At the PBEsol level, ordered Hf0.2Zr0.8O2 (R-3m) shows a hole mass (harmonic mean over directions) of 0.711 m_e.